Formula; Case; Functional; Remark; Mean formation energy per adsorbate (1.1 per nm², against CH4(g) and H2(g)) [eV]
adlayer of Cp on Si-terminated hexagonal MoSi2(10-11); simulation cell of 1.78 nm² in the surface plane; RPBE//rev-vdW-DF2; "not checked against measurements; lies above a mixture of thinner and denser layers in rev-vdW-DF2"; 7.14